1. CO2 (Pbcn): r2SCAN+D3(BJ) formation enthalpy -1.4 eV per atom